| Crystal | Symmetry | Case | Theory | Remark | Electron affinity χ [eV] | lab value |
|---|---|---|---|---|---|---|
| SnO2 | P3221 | (0001) surface, 12.8 Å film | HSE06@PBE | - | 5.82 | SnO2 (rutile, P42/mnm): electron affinity = 4.5 eV (approximate, from conduction band minimum versus vacuum) |
| trigonal ZrAsBr | #156 | 2D slab, 2 layers | PBE+D3(BJ) | doubtful | 3.60 | - |
| tetragonal AgGaS2 | - | (1 1 0) surface plane, 14.0 Å film | PBE0@PBE | - | 3.75 | - |
| rhombohedral SnGeSSe | #160 | (11-20) surface plane, 8.0 Å film | DFT (PBE) | - | 3.67 | - |